{"formula": "ordered Zr₀.₅Ti₀.₅Ni₃", "sg": "Cmmm, orthorhombic", "xc": "AM05", "remark": "doubtful: it includes the strain energy of another functional's geometry", "mixing enthalpy with respect to I4/mmm TiNi₃ and I4/mmm ZrNi₃ [meV atom⁻¹]": 14.25}